Computed values

Task: estimate the rev-vdW-DF2 result for adsorbed OH on Si-terminated TaSi2(10-12) carrying 11.8 pre-adsorbed O per nm² (supercell area of 1.53 nm²) (remark: this method missed its lab check on clean surfaces; the surface itself rearranges; the layer rearranges into a lower form than its reference; the layer has a lower arrangement that the search missed).
Answer: formation energy relative to H2O(g) and H2(g) -2.23 eV and adsorption energy relative to that on the clean surface (positive = destabilized) -1.12 eV

Q: What does r²SCAN give for interstitial H near the interface of orthorhombic HfO2(100) on amorphous SiO2 (1.9 Å into the amorphous SiO2 from interface 1, bonded to 1 O at charge +1, bonded to 1 Si at charge -1, Fermi level at the VBM of orthorhombic HfO2, against H2 molecules) (remark: one site in one model; not checked against measurements)?
A: The ΔHf (q = +1) is -3.12 eV.